Calculated properties

B2 CoTi (space group #221) by rVV10 → μ_spin(Ti) 0.03 Bohr magnetons, μ_spin(Co) 0.97 Bohr magnetons
Ti4O7 (tetratitanium heptoxide) (space group #2) by HSE06 → μ_spin(Ti) 0.66 Bohr magnetons